Calculated properties

Calculations on C12H10ClF3O3 in No. 2 with r2SCAN+rVV10 yield a ΔE_hull of 296 meV atom⁻¹, a cohesive energy (E_coh) of 4.89 eV/atom and a mass density of 1.63 g/cc.

Calculations on NdNi4Cd in No. 216 with r2SCAN yield a smallest nickel–nickel separation d_min of 2.46 Å, a distance between the nearest nickel and cadmium atoms of 2.92 Å and a distance between the nearest neodymium and nickel atoms of 2.93 Å.

With HSE06, we obtain for EuNb2O6 in No. 62 a calculated Eg (direct) of 0.47 eV.

Calculations on La6CuIn3 in Pnnm with r2SCAN yield a number of 5d electrons per lanthanum atom in filled states of 2.2, an occupied La 5d band center relative to the Fermi level of -1.39 eV, a number of 4f electrons per lanthanum atom in filled states of 0.1, an occupied La 4f band center relative to the Fermi level of -0.91 eV, a number of 3d electrons per copper atom in filled states of 9.6 and an occupied Cu 3d band center relative to the Fermi level of -3.47 eV.

Calculations on MgAl2 in No. 194 with r2SCAN yield an unscreened Drude plasma energy of 6.88 eV, a first (lowest) plasmon energy of 14.19 eV, a plasmonic figure of merit −ε′/ε″ at 633 nm of 1.5, a solar-weighted absorptance of an optically thick sample of 14 %, a luminous transmittance T_lum for a 10 nm thin film of 12 % and a width of the hyperbolic frequency range of 0.00 eV.

With r2SCAN+U, we obtain for LiPm2FeO6 in No. 148 a zz component of the O electric-field-gradient tensor in its principal axis system of 8.01 ×10²¹ V/m², an EFG asymmetry parameter η at the O site of 0.25, an absolute value of eQV_zz/h at the oxygen nucleus of 4.96 MHz and a highest NQR transition frequency for O of 1.47 MHz.

Calculations on CsRbSn2As2 in No. 156 with HSE06 yield a calculated VBM–CBM gap of 0.72 eV.

With r2SCAN, we obtain for ordered La3In0.5Ga0.5 in No. 123 a real part of the dielectric function at 633 nm of -12 and an optical dielectric constant (imaginary part, 633 nm) of 29.